DFT results

At the RPBE on rescaled r2SCAN geometries level, a freestanding nanowire (growth direction [111], diameter 0.94 nm) of tungsten (W) [Im-3m] (12 atoms in one repeat length) (remark: this method missed its lab check on elements' work functions) shows a work function of 4.30 eV.

At the rev-vdW-DF2 level, an adlayer of atomic H on Al/Ir-terminated IrAl(110) (1.02 nm² cell) shows a work function (23.5 per nm²) of 5.28 eV and a mean Bader charge per adsorbate (23.5 per nm²) of -0.28 e.

According to rev-vdW-DF2, N(CH3)3 adsorbed on Al/Ni-terminated NiAl(110) (surface cell area 0.94 nm²) has a work function (1.1 per nm²) of 3.67 eV, a mean Bader charge per adsorbate (1.1 per nm²) of -0.09 e, a work function (2.1 per nm²) of 2.97 eV and a mean Bader charge per adsorbate (2.1 per nm²) of -0.11 e.

According to rev-vdW-DF2, SiH adsorbed on Co/Si-terminated CoSi2(110) (surface cell area 1.21 nm²) has a work function (0.8 per nm²) of 4.95 eV, a mean Bader charge per adsorbate (0.8 per nm²) of 0.11 e, a work function (2.5 per nm²) of 4.86 eV, a mean Bader charge per adsorbate (2.5 per nm²) of 0.10 e, a work function (4.9 per nm²) of 4.74 eV and a mean Bader charge per adsorbate (4.9 per nm²) of 0.07 e.

According to rev-vdW-DF2, an adlayer of EtCp on Si-terminated IrSi(011) (axes b < a < c) (surface cell area 1.57 nm²) has a work function (2.5 per nm²) of 4.14 eV, a mean Bader charge per adsorbate (2.5 per nm²) of -1.16 e, a work function (3.2 per nm²) of 4.20 eV, a mean Bader charge per adsorbate (3.2 per nm²) of -0.95 e, a work function (3.8 per nm²) of 4.27 eV and a mean Bader charge per adsorbate (3.8 per nm²) of -0.69 e.

According to DFT (r2SCAN), a freestanding 0.94 nm (110) film of tantalum (Ta) [Im-3m] (4-atomic-layer-thick film) (remark: this method missed its lab check on elements' work functions) has a work function of 4.90 eV.

At the DFT (r2SCAN) level, a free-standing 1.28 nm diameter [110] nanowire of Al [Fm-3m] (23 atoms per repeat) (remark: this method missed its lab check on elements' work functions) shows a work function of 4.19 eV.

At the RPBE on rescaled r2SCAN geometries level, a freestanding 0.59 nm (101) film of molybdenum disilicide (MoSi2) [I4/mmm] (6 atomic planes, both surfaces ending in Si 0.99 Å above the adjacent Mo plane as cut, ordered O overlayer adsorbed on the upper surface at a coverage of 7.4 atoms nm⁻²) (remark: this method missed its lab check on elements' work functions) shows a work function (mean of the top and bottom faces) of 5.55 eV.

At the rev-vdW-DF2 level, cyclopentadienyl adsorbates on iridium (111) (surface cell area 1.61 nm²) shows a work function (0.6 per nm²) of 5.04 eV, a mean Bader charge per adsorbate (0.6 per nm²) of -0.05 e, a work function (1.2 per nm²) of 4.50 eV, a mean Bader charge per adsorbate (1.2 per nm²) of -0.12 e, a work function (1.9 per nm²) of 4.04 eV and a mean Bader charge per adsorbate (1.9 per nm²) of -0.16 e.

According to rev-vdW-DF2, Ni/Si-terminated NiSi(111) with an adlayer of P atoms (surface cell area 1.16 nm²) has a work function (13.8 per nm²) of 4.78 eV, a mean Bader charge per adsorbate (13.8 per nm²) of -0.33 e, a work function (15.5 per nm²) of 4.54 eV and a mean Bader charge per adsorbate (15.5 per nm²) of -0.23 e.

According to rev-vdW-DF2, an adlayer of dmap on Cu(111) (0.9 nm² cell, dmap: 1-dimethylamino-2-propoxide) (remark: the surface itself rearranges; at best metastable in rev-vdW-DF2; a forced packing, past saturation) has a work function (5.5 per nm²) of 3.79 eV and a mean Bader charge per adsorbate (5.5 per nm²) of -0.56 e.

According to r2SCAN+rVV10, initially bare TiN(100), after adsorbing 2.8 Br per nm² (0.71 nm² cell) has a work function of 5.30 eV and a change in work function from the unmodified surface of 2.50 eV.

At the r2SCAN+rVV10 level, an inhibitor layer of butyl(dimethylamino)dimethylsilane (bound by SiMe2(nBu)(NMe2) → SiC8H20N* + ½ H2) on clean Mo(110) (A = 1.54 nm², θ = 0.7 molecules nm⁻²) shows a work function of 3.69 eV.

According to r2SCAN+rVV10, single zinc atom on free-standing graphene with a divacancy whose 4 rim atoms alternate N, O, N, ... (adsorption minimum, periodically repeated 70-atom sheet) has a work function (on the atom's side) of 3.98 eV.

At the r2SCAN+rVV10 level, Zr grown pseudomorphically on the clean (100) surface of cubic TaN (1 atomic layer) (remark: depends on the slab's thickness, as the crystal is unstable; a soft, vacancy-free slab, unlike the real crystal; the slab's layers can slide, which moves energies by 0.2 eV) shows a work function of 4.07 eV, a shortest distance from the first layer to substrate N of 2.30 Å, a Bader charge per atom of the first layer of 0.61 e, a magnitude of the top layer's Hirshfeld spin moment per atom of 0.42 μB and a top layer's d-band centre relative to the Fermi level of 1.41 eV.

At the rev-vdW-DF2 level, F-covered Al3Ti(110) surface with Al termination (atomic F adlayer) (surface cell area 1.4 nm²) shows a work function (0.7 per nm²) of 4.34 eV and a mean Bader charge per adsorbate (0.7 per nm²) of -0.99 e.

According to rev-vdW-DF2, an adlayer of CN on Si-terminated HfSi(210) (axes b < c < a) (1.07 nm² cell) has a work function (0.9 per nm²) of 4.57 eV, a mean Bader charge per adsorbate (0.9 per nm²) of -1.53 e, a work function (1.9 per nm²) of 5.29 eV, a mean Bader charge per adsorbate (1.9 per nm²) of -0.96 e, a work function (3.7 per nm²) of 5.88 eV and a mean Bader charge per adsorbate (3.7 per nm²) of -0.92 e.

According to rev-vdW-DF2, CO* on Ru(10-11) (surface cell area 0.93 nm²) has a work function (9.7 per nm²) of 6.85 eV, a mean Bader charge per adsorbate (9.7 per nm²) of -0.26 e, a work function (11.9 per nm²) of 6.82 eV, a mean Bader charge per adsorbate (11.9 per nm²) of -0.21 e, a work function (15.1 per nm²) of 7.14 eV and a mean Bader charge per adsorbate (15.1 per nm²) of -0.22 e.

At the rev-vdW-DF2 level, an adlayer of acac on Rh(211) (1.78 nm² cell, acac: acetylacetonate) shows a work function (2.2 per nm²) of 4.33 eV, a mean Bader charge per adsorbate (2.2 per nm²) of -0.56 e, a work function (2.8 per nm²) of 3.84 eV, a mean Bader charge per adsorbate (2.8 per nm²) of -0.57 e, a work function (3.4 per nm²) of 3.83 eV and a mean Bader charge per adsorbate (3.4 per nm²) of -0.54 e.

According to DFT (r2SCAN), a freestanding 0.84 nm (10-10) film of molybdenum phosphide (MoP) [P-6m2] (thickness: 6 atomic layers, termination: asymmetric (P on top), adsorbate: Cl (ordered, top side only), coverage: 9.7 atoms/nm²) (remark: this method missed its lab check on elements' work functions) has a work function (mean of the top and bottom faces) of 4.55 eV.

According to PBEsol on rescaled r2SCAN geometries, a freestanding 1.84 nm (100) film of scandium trialuminide (Al3Sc) [Pm-3m] (9 atomic layers, symmetric Al termination) (remark: this method missed its lab check on elements' work functions) has a work function of 4.41 eV.

At the DFT (r2SCAN) level, a freestanding 1.24 nm (111) film of nickel disilicide (NiSi2) [Fm-3m] (12 atomic planes, both surfaces ending in Si 0.78 Å above the adjacent Ni plane as cut, ordered F overlayer adsorbed on the upper surface at a coverage of 8 atoms nm⁻²) (remark: this method missed its lab check on elements' work functions) shows a work function (mean of the top and bottom faces) of 5.58 eV.

According to r2SCAN+rVV10, a platinum film strained to the in-plane lattice constant of bare, titanium-terminated TiN(111) (2-ML overlayer) (remark: the slab's magnetism may be an artefact) has a work function of 5.84 eV, a shortest distance from the first layer to substrate Ti of 2.64 Å, a Bader charge per atom of the first layer of -0.61 e, a magnitude of the top layer's Hirshfeld spin moment per atom of 0.00 μB and a top layer's d-band centre relative to the Fermi level of -1.76 eV.

At the rev-vdW-DF2 level, a layer of adsorbed NH2 on Si-terminated ZrSi2(021) (lattice parameters c < a < b) (surface cell area 0.92 nm²) (remark: the surface itself rearranges) shows a work function (14.2 per nm²) of 2.19 eV and a mean Bader charge per adsorbate (14.2 per nm²) of -0.78 e.